the gas-phase reaction Hf(MeCp)2(CH3)2 + cyclo[OSiH2OSiH2OSiH2] → Hf(OSiH2OSiH2OSiH2(cyclo[C(CH3)CHCHCHCH]))(MeCp)(CH3)2, second reactant: a molecular model of a siloxane ring of three Si; surface modeled: silica by r²SCAN-D4//ωB97X-D3(BJ) (remark: not checked against measurements; another of the model's groups binds in the highest saddle, which may lie too low) => activation enthalpy at 298 K relative to the separated reactants on the singlet surface 178.1 kJ/mol
the gas-phase silylation Sb(N(CH3)2)3 + SiH4 → Sb(N(CH3)2)2(SiH3) + HN(CH3)2 by r²SCAN-D4//ωB97X-D3(BJ) (remark: not checked against measurements) => activation enthalpy at 298 K relative to the separated reactants on the singlet surface 101.5 kJ/mol
the gas-phase oxidative addition Pt(CH3)2 + H2S → PtH(CH3)2(SH) by PBE0-D3(BJ)//ωB97X-D3(BJ) (remark: the same calculation in ωB97M-V missed its lab check on activation energies) => activation enthalpy at 298 K relative to the separated reactants on the singlet surface -50.8 kJ/mol
the gas-phase protolysis Ti(CH3)2Cp2 + N2H4 → Ti(NH2NH)(CH3)2Cp + CpH by ωB97M-V//ωB97X-D3(BJ) (remark: this method missed its lab check on activation energies) => activation enthalpy at 298 K relative to the separated reactants on the singlet surface 96.7 kJ/mol
the gas-phase ligand exchange BBr(CH2CH3)2 + Zn(C2H5)2 → B(CH2CH3)3 + Zn(C2H5)Br by r²SCAN-D4//ωB97X-D3(BJ) (remark: not checked against measurements) => activation enthalpy at 298 K relative to the separated reactants on the singlet surface -6.0 kJ/mol
gas-phase abstraction Si(CH3)3(N(CH3)2) + NH2 → Si(CH2)(CH3)2(N(CH3)2) + NH3 by PW6B95-D3(BJ)//ωB97X-D3(BJ) (remark: the same calculation in ωB97M-V missed its lab check on activation energies) => ΔH‡ (298 K, doublet path, vs. separated reactants) 21.3 kJ/mol
exchange reaction GaF<sub>3</sub>(g) + SiCl(CH<sub>3</sub>)<sub>3</sub>(g) → GaClF<sub>2</sub>(g) + SiF(CH<sub>3</sub>)<sub>3</sub>(g) by CCSD(T)//ωB97X-D3(BJ) (remark: not checked against measurements; its basis overbinds saddles with such heavy atoms, so the barrier is probably too low) => activation enthalpy at 298 K relative to the separated reactants on the singlet surface -29.4 kJ/mol
the gas-phase oxidative addition IrCl(CO)3 + SiH2Cl2 → IrH(SiHCl2)Cl(CO)3 by CCSD(T)//ωB97X-D3(BJ) (remark: the same calculation in ωB97M-V missed its lab check on activation energies; its basis overbinds saddles with such heavy atoms, so the barrier is probably too low) => activation enthalpy at 298 K relative to the separated reactants on the singlet surface 17.4 kJ/mol
homogeneous gas reaction WOF<sub>4</sub> + Si<sub>2</sub>H<sub>6</sub> → W(SiH<sub>3</sub>O)(SiH<sub>3</sub>)F<sub>4</sub> (addition route) by PW6B95-D3(BJ)//ωB97X-D3(BJ) (ωB97X-V for some structures) (remark: not checked against measurements) => activation enthalpy at 298 K relative to the separated reactants on the singlet surface 146.3 kJ/mol
gas-phase abstraction Sc(Me-amd)3 + CH3 → Sc(CH3NC(CH3)NCH2)(Me-amd)2 + CH4, Me-amd: N,N'-dimethylacetamidinate by ωB97M-V//ωB97X-D3(BJ) (remark: this method missed its lab check on activation energies) => ΔH‡ (298 K, doublet path, vs. separated reactants) 25.3 kJ/mol
gas-phase ligand exchange MoO<sub>2</sub>F<sub>2</sub> + CH<sub>3</sub>CH(CH<sub>3</sub>)OH → MoO<sub>2</sub>(CH<sub>3</sub>CH(CH<sub>3</sub>)O)F + HF by PW6B95-D3(BJ)//ωB97X-D3(BJ) (remark: the same calculation in ωB97M-V missed its lab check on activation energies) => activation enthalpy at 298 K relative to the separated reactants on the singlet surface 2.3 kJ/mol
Ti(NH<sub>2</sub>)Cl<sub>3</sub> + NH<sub>3</sub> → Ti(NH<sub>2</sub>)<sub>2</sub>Cl<sub>2</sub> + HCl (gas-phase protonolysis) by PBE0-D3(BJ)//ωB97X-D3(BJ) (remark: the same calculation in ωB97M-V missed its lab check on activation energies; the saddle lies below the separated products) => activation enthalpy at 298 K relative to the separated reactants on the singlet surface 48.3 kJ/mol
reaction WOF<sub>4</sub>(g) + SiH<sub>2</sub>Cl<sub>2</sub>(g) → WO(SiHCl<sub>2</sub>)F<sub>3</sub>(g) + HF(g) by ωB97M-V//ωB97X-D3(BJ) (ωB97X-V for some structures) (remark: not checked against measurements) => activation enthalpy at 298 K relative to the separated reactants on the singlet surface 206.5 kJ/mol
SiH<sub>2</sub>I<sub>2</sub> + CH<sub>3</sub>SH → SiHI<sub>2</sub>SCH<sub>3</sub> + H<sub>2</sub> (gas-phase protonolysis) by r²SCAN-D4//ωB97X-D3(BJ) (remark: the same calculation in ωB97M-V missed its lab check on activation energies) => activation enthalpy at 298 K relative to the separated reactants on the singlet surface 143.3 kJ/mol
WO<sub>2</sub>Cl<sub>2</sub> + CH<sub>3</sub>CH<sub>2</sub>OH → WO<sub>2</sub>(CH<sub>3</sub>CH<sub>2</sub>O)Cl + HCl (gas-phase protonolysis) by PBE0-D3(BJ)//ωB97X-D3(BJ) (remark: the same calculation in ωB97M-V missed its lab check on activation energies) => activation enthalpy at 298 K relative to the separated reactants on the singlet surface 9.1 kJ/mol
Hf(N(CH<sub>3</sub>)<sub>2</sub>)3(SiH<sub>3</sub>) + SiH<sub>3</sub>N(CH<sub>3</sub>)<sub>2</sub> product channel of the gas-phase Hf(N(CH<sub>3</sub>)<sub>2</sub>)4 + Si<sub>2</sub>H<sub>6</sub> reaction by PBE0-D3(BJ)//ωB97X-D3(BJ) (remark: not checked against measurements) => activation enthalpy at 298 K relative to the separated reactants on the singlet surface 40.4 kJ/mol